Calculated properties

Ba2YCu3O8 [P4/mmm], at 2 GPa by DFT-PBEsol -> electronic DOS in a window of about ±0.4 eV centered on the Fermi energy 0.505 states/eV per atom
c-BN, under 3 GPa pressure by WC -> electron band mass 0.38 mₑ